Calculated properties

| crystal | space group | system | method | remark | DOS within ~0.2 eV of E_F [states/eV per atom] | average v_F [10⁵ m/s] |
|---|---|---|---|---|---|---|
| L12 PdCu3 | Pm-3m | +0.75% [110] uniaxial strain | WC | doubtful: the k-mesh, or the interpolation on it, may be too coarse | 0.371 | 7.007 |